- orthorhombic CoNa2NH2 (space group Immm): r2SCAN atomic volume 12.2 Å³/atom